Computed values

- tetragonal Ni9ZnSn2 in P4/mmm: PBEsol ρ_calc 9.633 g/cm³, mean nearest-neighbour distance 2.527 angstrom, a 3.652 angstrom, unit cell dimension c 10.74 angstrom, average Sn-site bond length (12 nearest neighbors) 2.595 angstrom
- monoclinic Au2CdSiS3Se in Cm: r2SCAN ρ_calc 6.378 g/cm³, mean nearest-neighbour distance 2.265 angstrom, a 8.182 angstrom, cell parameter along the b axis 7.918 angstrom, unit cell dimension c 6.986 angstrom, angle between the a and c axes of the conventional cell 125.3 °